Computed values

corundum-type V2O3; rVV10 (remark: in its own antiferromagnetic order); net magnetic moment μ: 0.00 μ_B/atom
orthorhombic Ca2CuO3 [Immm], structure from r2SCAN with a Hubbard U correction; RPA (remark: Reuss's bound; only a stand-in for this quantity); bulk modulus K: 118 GPa